When an ordered Ta0.5Nb0.5C(11-20) slab in No. 187 (film 9.2 angstroms in thickness) is calculated with DFT-PBE, the density of states at the Fermi level is 0.353 states/eV per atom.
We ran optB88-vdW on a NiPtGe2(100) slab in No. 31 (film 7.3 angstroms in thickness) and found that its density of states at the Fermi level is 0.468 states/eV per atom.
When B2 ScMg in No. 221 is calculated with DFT-PBEsol, the density of states at the Fermi level is 1.328 states/eV per atom and the mean Fermi velocity is 3.116 10⁵ m/s.
When a 2D sheet of ordered Zr0.5Ti0.5Se2 in No. 10 (layer count 2) is calculated with vdW-DF-C09, the density of states at the Fermi level is 0.138 states/eV per atom.